crystal  system  method  remark  thermodynamically stable charge state with EF at the valence band maximum of amorphous In2O3 [e]  thermodynamically stable charge state for EF at the a-In2O3 CBM [e]
near-interfacial V_In defect containing 2 added H atoms, a-HfO2 on a-In2O3  d_int = 3.0 Å (in a-In2O3, from interface #1)  HSE06  one site in one model; shallow levels aren't counted; includes a wider rearrangement of the stack  5  -1